amorphous AlF$_{3}$, ligand transfer F* + AlCl(CH3)2 → CH3* + AlFCl(CH3), which hands CH3 to a top Al atom (originally bonded to 5 F), in-plane supercell area: 1.39 nm2; r2SCAN+rVV10 (remark: one site of one small amorphous model); length of the newly formed C-Al bond in the product 1.92 Å